{"formula": "Cs2SbO3F", "sg": "I4mm, tetragonal", "xc": "WC", "calculated minimum direct band gap [eV]": 1.474}
{"formula": "CsNaPdH2", "sg": "I4mm", "xc": "HSE", "calculated minimum direct band gap [eV]": 1.614}
{"formula": "Li2InGaSe4", "sg": "I-4, tetragonal", "case": "on the lattice of Li2InGaS4", "xc": "HSE", "calculated minimum direct band gap [eV]": 3.255}
{"formula": "Ga2InAsSb2", "sg": "Imm2, orthorhombic", "xc": "HSE", "calculated minimum direct band gap [eV]": 0.310}
{"formula": "YLuO3", "sg": "Pnma", "case": "+1.5% biaxial strain in the (001) plane", "xc": "HSE", "calculated minimum direct band gap [eV]": 6.019}
{"formula": "FrSr2F5", "sg": "I4/mmm, tetragonal", "xc": "DD-r2SCANH", "calculated minimum direct band gap [eV]": 10.77}
{"formula": "Na4BaBi2", "sg": "R-3m", "xc": "HSE", "calculated minimum direct band gap [eV]": 0.608}
{"formula": "Fr2MgH4", "sg": "I4/mmm", "xc": "HSE", "calculated minimum direct band gap [eV]": 3.882, "harmonic mean of the directional hole effective masses [mₑ]": 0.916}